Crystal & Case & Method & Remark & Result \\
\hline
the aqueous equilibrium [Ni(H2O)6]²⁺ + C7H6N2 ⇌ [Ni(C7H6N2)(H2O)5]²⁺ + H2O & ligand, in any protonation state: benzimidazole & ωB97M-V/SMD//B3LYP-D4 with no outer waters & this method missed its lab check; the method's mean absolute error on like measurements is 8.1 log units & log10 of the binding constant at 25 °C 3.7; standard Gibbs energy of reaction at 25 °C -21.0 kJ/mol \\
polar orthorhombic (Pca21) ZrO$_2$ with Ca on 3.12% of the cation sites and compensating vacancies on 1.56% of the O sites & Zr$_{31}$CaO$_{63}$ SQS (one configuration), (111) film strained biaxially by -2%, collective polarization reversal, anions crossing the cation planes, Pbcm-mediated & r²SCAN & the same calculation in r2SCAN+rVV10 missed its lab check; real films switch at far lower fields & intrinsic coercive field from the path's steepest slope (forward) 14.3 MV/cm; intrinsic coercive field from the path's steepest slope (backward) 15.6 MV/cm \\
Ir(111) + 1.0 O nm⁻² (terrace) & etch step *IrO + *O → IrO2(g) (the Ir is an adatom, and takes O from the terrace), A = 1.02 nm² per surface cell & r2SCAN+rVV10 & not checked against measurements; a structure isn't fully relaxed & reaction energy (to the adsorbed product in its lowest form found) 0.25 eV \\
amorphous Si3N4 with 4.3 NH2 and 4.3 NH per nm² & reaction N-H* + MoO2Cl2 → N-MoO2Cl* + HCl at a full inhibitor layer of 1,2-ethanedithiol (bound by ethanedithiol + NH2* → C2H5S2* + NH3; 3.4 per nm²), less one molecule per cell,, 1.16 nm² cell & optB88-vdW//r2SCAN+rVV10 & not checked against measurements; its edge-sharing tetrahedra may be unusually reactive; one patch of a glass that a learned potential made; the reference layer relaxed to a lower form; the slab has a lower form & reaction energy (from the separated reactants to the adsorbed products) -0.40 eV; reaction energy (from the separated reactants to the separated products) 0.00 eV \\
a-In–Ga–Zn–O with cation ratio In:Ga:Zn = 1:4:1 & O atom (bonded to 1 In and 2 Ga; to 1 In and 3 Ga without the defect; 3.29 Å from the defect) at interstitial H (charge +1; as a hydroxyl; nearest metals Ga at 2.4 Å, Ga at 2.5 Å, Ga at 2.6 Å, Ga at 2.6 Å and In at 2.7 Å) & LAK on r2SCAN geometries & such values missed their lab check; a learned potential made the glass & quadrupole coupling C_Q of ¹⁷O 2.11 MHz \\
dissociation step Mo(NH$_2$)(HF)F$_3$(ad) → Mo(NH$_2$)F$_3$(ad) + HF(ad) on β-Mo$_2$N(001) with mixed Mo/N termination & - & harmonic transition-state theory on rev-vdW-DF2 & this method missed its lab check on barriers & log10 of the forward rate constant in s⁻¹ (200 °C) 11.3; log10 of the forward rate constant in s⁻¹ (300 °C) 11.6; log10 of the forward rate constant in s⁻¹ (400 °C) 11.7 \\
the reaction Rh(CH2CHCH2)3(g) + 3/2 H2(g) → Rh(s) + 3 CH3CHCH2(g) & - & ωB97M(2) with measured sublimation enthalpies & the same calculation in ωB97M-V missed its lab check & reaction enthalpy at 298 K -1.75 eV \\
C_B next to an adsorbed H atom in freestanding single-layer h-BN & - & HSE & such sites, shapes and spins missed their lab check & net spin moment (charge +2) 0.0 μB; distance from the C atom to its nearest neighbour, N (charge +2) 1.33 Å; Bader charge of the C atom (charge +2) 1.50 e; distance from the H atom to its nearest neighbour, N (charge +2) 1.03 Å; Bader charge of the H atom (charge +2) 0.46 e; net spin moment (charge +1) 1 μB \\
Mo(110)-(2×1) with 0.5 ML of O in threefold hollow sites & Ru atom (in C8H8O2Ru; bonded to 4 C, and to O and 3 Mo of the surface) of reacted tricarbonyl(1,3-cyclohexadiene)ruthenium (split into C8H8O2Ru (on Mo and O) and CO (on Mo)), coverage 0.89 × 10¹⁴ cm⁻² & r2SCAN on r2SCAN+rVV10 geometries & other products may be lower & Bader charge of Ru (ground state) 0.59 e; Bader charge of Ru (with the core hole, counting its charge) 0.25 e; adsorbate's gain of Bader electrons with the core hole (which overstates the charge transfer) 0.97 \\
reaction C6H6* → cyclo[CCHCHCHCHCH]* + H* on Si-terminated C54-TiSi2(111) & - & r2SCAN+rVV10//rev-vdW-DF2 & the same calculation in rev-vdW-DF2 missed its lab check & activation barrier from the adsorbed reactant 1.08 eV; energy of the transition state relative to the gas-phase reactant 0.59 eV \\
the gas-phase dissociative electron attachment e⁻ + NbCl5(AsH3) → NbCl5⁻ + AsH3 & - & PBE0-D3(BJ)//ωB97X-D3(BJ) & not checked against measurements & thermochemical threshold energy at 0 K -2.68 eV \\
polar orthorhombic (Pca21) HfO2 with Sr on 3.12% of the cation sites and compensating vacancies on 1.56% of the O sites & (111) film at -1% biaxial strain, one quasi-random Hf31SrO63 cell, uniform polarization reversal through the tetragonal structure & HSE06 on r2SCAN+rVV10 geometries & the tetragonal structure is distorted & calculated band gap (at the transition state) 5.71 eV \\